| Crystal | Functional | Remark | Result |
|---|---|---|---|
| Si–B–Al–O glass (20.8 at.% Si, 12.2 at.% B, 2.9 at.% Al and 64.2 at.% O) | r2SCAN+rVV10 | a learned potential made the glass | mass density 2.173 g/cm3; modulus of elasticity in tension 52.1 GPa; mean cation coordination number 3.67; mean bond length ⟨d⟩ 1.559 Å; energy of formation from the elements -2.83 eV atom⁻¹ |
| GeSeS glass (atomic ratio Ge:Se:S = 40:12:48) | r2SCAN+rVV10 | a learned potential made the glass | mass density 3.363 g/cm3; modulus of elasticity in tension 22.1 GPa; average atomic coordination 2.77; mean bond length ⟨d⟩ 2.301 Å; energy of formation from the elements -0.226 eV atom⁻¹ |